Computed values

Task: estimate the r2SCAN shifted to the HSE06 gap result for RuCuO3F (P-1).
Answer: refractive index at 589 nm (at 20° from b) 2.89, refractive index at 589 nm (at 24° from a) 3.37 and refractive index at 589 nm (at 15° from c) 3.48

Task: estimate the r2SCAN+U result for PbFePuO5 (lead iron plutonium oxide) (C2/c).
Answer: mean Bader basin volume (Pb) 22.6 Å³, mean Bader basin volume (Fe) 9.9 Å³, mean Bader basin volume (Pu) 14.7 Å³ and mean Bader basin volume (O) 15.5 Å³